DFT results

1. wurtzite Al$_{0.83}$Sc$_{0.17}$N doped with 8.33% In on the cation sites, zero pressure, one Al$_{36}$Sc$_{8}$In$_{4}$N$_{48}$ SQS: GGA-PBEsol (remark: not checked against measurements) lattice constant a 3.218 Å, lattice constant c 5.072 Å
2. Si(100)-(2×1), with one H on each dimer atom, reaction Si-H* + SiCl4 → Si-SiCl3* + HCl, 1.18 nm² cell: ωB97M-V//r2SCAN+rVV10 (remark: r2SCAN+rVV10 missed its lab check on barriers; other bonds change too) activation barrier (from the adsorbed state) 2.20 eV, transition-state energy (relative to the separated reactants) 1.80 eV, largest barrier from a minimum on the path itself 2.24 eV
3. amorphous HfO2, reaction Hf-O + HF → Hf-F + H-O of one molecule with one Hf-O bond, at one 2.17 Å bond picked as typical, with the attacked Hf bonded to 7 O, and the leaving O to 4 Hf at angles of 101°, 106° and 130° to the bond, before the molecule comes: r2SCAN+rVV10 (remark: a learned potential made the glass) Bader charge of the attacked Hf 2.66 e, Bader charge of the leaving O -1.31 e
4. bare W(110) surface, reaction WCl4* → WCl3* + Cl* (further dissociation; following WCl5 → WCl4* + Cl*; the grafted W is bonded to four W of the surface), surface cell area 1.13 nm²: r2SCAN+rVV10 (remark: other bonds change too) zero-point correction to the reaction energy 0.01 eV
5. GeCl$_{2}$ on the (101) face of low-cristobalite SiO$_{2}$ bearing 4.9 single silanol groups per nm², molecular adsorbate, areal density 0.61 nm⁻²: r2SCAN+rVV10 net Bader charge on the adsorbate -0.03 e, vacuum level shift on adsorption 0.11 eV
6. the aqueous cleavage of the Si-O bond of SiF3-OSi(OSiH3)3 (a cluster model of SiO2) by OH⁻, 3 further explicit waters, etchant at 1 mol/L, associative path: ωB97M-V/SMD//B3LYP-D4 (remark: this method missed its lab check; the change with temperature is unreliable) Gibbs energy barrier at 80 °C (largest rise from the reactants or any minimum reached first) 71.4 kJ/mol, log10 of the Eyring rate per bond in s⁻¹ (80 °C, 1 mol/L of etchant) 2.3
7. GeH$_{2}$(OH)–SnH$_{3}$ + H2O (aqueous Ge–Sn cleavage, GeSn cluster model), extra explicit H2O: 3, medium: pure water, mechanism: direct with no adduct: LC-ωPBE-D3(BJ)/SMD//B3LYP-D4 (remark: this method missed its lab check) Gibbs energy barrier at 25 °C (largest rise from the reactants or any minimum reached first) 132.6 kJ/mol, log10 of the Eyring rate per bond in s⁻¹ (25 °C, in pure water) -10.4
8. gas-phase ion-pair formation e⁻ + Ru(allyl)Br(CO)2 → Ru(allyl)Br(CO)⁻ + CO⁺ + e⁻: ωB97M-V//ωB97X-D3(BJ) (remark: not checked against measurements) thermochemical threshold energy at 0 K 13.52 eV
9. N(CH$_{3}$)$_{2}$/δ-Ni$_{2}$Si(100), Ni-terminated surface (lattice constants c > a > b), 1.05 nm² surface supercell: RPBE//rev-vdW-DF2 (remark: not checked against measurements; a forced packing, past saturation) mean formation energy per adsorbate (6.7 per nm², against CH4(g), NH3(g) and H2(g)) 3.69 eV
10. gas-phase reaction WCl5(NH2) → WCl5 + NH2: r2SCAN-D4//PBE0-D3(BJ) (remark: not checked against measurements; spin-orbit coupling is treated only roughly) bond dissociation enthalpy at 298 K 233.5 kJ/mol
11. non-crystalline InGaZnO$_{4}$ with 6.9 surface OH groups per square nanometer, tetrakis(dimethylamido)hafnium adsorbed, 1.16 nm² surface unit cell: transition-state theory on ωB97M-V//r2SCAN+rVV10 (remark: not checked against measurements; a lower, reacted state exists; one patch of a glass that a learned potential made; the slab has a lower form) Arrhenius activation energy of molecular desorption (250 °C) 2.69 eV, log10 of the rate constant of molecular desorption in s⁻¹ (150 °C) -9.1, log10 of the rate constant of molecular desorption in s⁻¹ (250 °C) -2.9, log10 of the rate constant of molecular desorption in s⁻¹ (350 °C) 1.2, log10 of the rate constant of molecular desorption in s⁻¹ (450 °C) 4.2
12. gaseous TiEtCl2, name: dichloro(ethyl)titanium: r2SCAN-D4//ωB97X-D3(BJ) (remark: not checked against measurements) vertical ionization energy 7.55 eV, adiabatic ionization energy 7.38 eV, vertical electron affinity 0.76 eV, adiabatic electron affinity (the anion is rearranged) 1.27 eV, anion vertical detachment energy (the anion is rearranged) 1.74 eV